| crystal | symmetry | theory | bulk modulus B [GPa] | measured |
|---|---|---|---|---|
| rhombohedral HgSn₆As₁₈ | R-3m, No. 166 | r2SCAN+rVV10 | 34 | - |
| Zr13Ta3N16 | Pm-3m | r²SCAN | 279 | - |
| rhombohedral BiZnO₃ | R3, No. 146 | r²SCAN | 131 | - |
| tetragonal BeSn₂Si₂O₇ | P-42₁m, No. 113 | r²SCAN | 86 | - |
| TiV2W4Hg | P4/nmm | r²SCAN | 190 | - |
| tetragonal CdInF₃ | P4/nmm, No. 129 | r2SCAN+rVV10 | 54 | - |
| tetragonal Co₅BeGa₄ | P4/mmm, No. 123 | r²SCAN | 173 | - |
| tetragonal Pb₁₂Ti₁₁TcO₃₅Cl | P4mm, No. 99 | r²SCAN | 74 | - |
| rhombohedral strontium orthoborate | R-3c, No. 167 | GGA-PBEsol | 77 | - |
| Li4Ag5CuCd4In10S24 | P-4 | r2SCAN+rVV10 | 54 | - |
| triclinic K₂H₂C(OH)₂ | P-1, No. 2 | r2SCAN+rVV10 | 20 | - |
| tetragonal BaIr₄Al₄ | P4/mmm, No. 123 | r2SCAN+rVV10 | 56 | - |
| rutile (titanium(IV) oxide) | - | r2SCAN+rVV10 | 241 | bulk modulus 213.6 GPa (rutile, single crystal, 298 K, isothermal, ultrasonic) |
| trigonal Pt₂SbTe₃ | P-3m1, No. 164 | LDA | 75 | - |
| tetragonal RbZnGaSb₂O₈ | P4₂/m, No. 84 | r²SCAN | 127 | - |
| cubic Ge₆Si₃P₄S₁₂ | P-43m, No. 215 | r²SCAN | 11 | - |
| orthorhombic NbFeGe₂ | Pbam, No. 55 | r²SCAN | 159 | - |
| Zn2SnSiN4 | Pna21 | r2SCAN+rVV10 | 184 | - |
| Ba2PdHfO6 | Fm-3m | r²SCAN | 168 | - |
| cubic Mn₄Ni₇Sn₆ | Im-3m, No. 229 | r²SCAN | 116 | - |
| monoclinic V₁₃S₂₄ | C2/m, No. 12 | r²SCAN | 49 | - |
| monoclinic Ca₂WTeO₈ | P2/c, No. 13 | r²SCAN | 85 | - |
| monoclinic Pr₄Ru₃Rh₁₂Hg₉B₈ | C2/m, No. 12 | r²SCAN | 111 | - |
| trigonal PbTeI₆ | P-31c, No. 163 | r²SCAN | 8 | - |
| BaZn3O4 | I-42m | r2SCAN+rVV10 | 107 | - |
| monoclinic LaLuB₂O₆ | P2₁/c, No. 14 | r²SCAN | 166 | - |
| orthorhombic NiPtPb₃ | Pnma, No. 62 | GGA-PBEsol | 89 | - |
| tetragonal Ru₂GaAlGe | I4mm, No. 107 | r²SCAN | 200 | - |
| Ca3Al2Hf2SiO12 | I41/acd | r²SCAN | 141 | - |
| tetragonal VMnAu₂ | P4mm, No. 99 | r²SCAN | 122 | - |
| In2Mo5O10 | P-1 | r²SCAN | 67 | - |
| Ta4Rh9Pt7 | P4/mmm | r²SCAN | 281 | - |